| crystal | symmetry | case | method | result |
|---|---|---|---|---|
| hexagonal ruthenium boride Ru2B(0001) slab | P-6m2 | slab: large | r²SCAN | Ead of N using r²SCAN -1.96 eV; Ead of O using r²SCAN -1.09 eV; r²SCAN adsorption energy difference ΔE_N* − ΔE_O* -0.87 eV |
| orthorhombic magnesium zinc oxide Mg5Zn4O9 | Cmc21 | - | r²SCAN | ΔEf -2.32 eV/atom |